Computed values

At the r2SCAN level, the F_O–Vac_O pair in monoclinic HfO2 (on the O site with 4 Hf neighbours at a mean 2.20 Å and the O site with 3 Hf neighbours at a mean 2.08 Å, net spin 0 μB at charge +1 and 1 μB at charge 0) (remark: the host also self-traps holes; such values missed their lab check) shows an emission linewidth at 0 K for hole capture by the 0 charge state of 0.46 eV.

At the HISS level, Si on N's site in wurtzite AlN in P63mc (net spin 1 μB at charge 0 and 0 μB at charge -1) (remark: such values missed their lab check) shows an emission bandwidth at 0 K for electron capture by a center of charge 0 of 0.53 eV and an emission linewidth at 0 K for hole capture by the -1 charge state of 0.52 eV.

At the HSE06 level, the point defect Vac_C in 4H-SiC (on the quasi-cubic site of C, net spin 1 μB at charge -1 and 0 μB at charge -2) (remark: one charge is never the lowest (negative U); this level is far from its measurements; such values missed their lab check) shows an emission linewidth at 0 K for hole capture by the -2 charge state of 0.35 eV.

At the HSE06 level, the point defect Hg_Ga in β-Ga2O3 (on the Ga site with 6 O neighbours at a mean 2.00 Å, net spin 1 μB at charge 0 and 0 μB at charge -1) (remark: the host also self-traps holes; such values missed their lab check) shows an emission linewidth at 0 K for hole capture by the -1 charge state of 0.44 eV.

At the DD-r2SCAN level, the Hf_Si–H_i pair in alpha-quartz SiO2 (net spin 0 μB at charge +1 and 1 μB at charge 0) (remark: one charge is never the lowest (negative U); such values missed their lab check) shows an emission bandwidth at 0 K for electron capture by a center of charge +1 of 0.59 eV and an emission linewidth at 0 K for hole capture by the 0 charge state of 0.66 eV.

At the HISS level, the point defect N_O in InGaZnO4 in P2/m, no. 10 (with its cations ordered, on the O site with 2 Ga + 2 Zn neighbours at a mean 1.99 Å, net spin 2 μB at charge +1 and 1 μB at charge 0, in a metastable form at charge 0) (remark: one charge is never the lowest (negative U); such values missed their lab check) shows an emission bandwidth at 0 K for electron capture by a center of charge +1 of 0.52 eV.

According to HSE06, the point defect Rh_Al in corundum (Al2O3) (net spin 2 μB at charge +2 and 1 μB at charge +1) (remark: such values missed their lab check) has an emission bandwidth at 0 K for electron capture by a center of charge +2 of 0.68 eV.

According to r2SCAN, Mo on C's site in C in Fd-3m (net spin 2 μB at charge 0 and 1 μB at charge -1) (remark: such values missed their lab check) has an emission bandwidth at 0 K for electron capture by a center of charge 0 of 0.11 eV and an emission linewidth at 0 K for hole capture by the -1 charge state of 0.12 eV.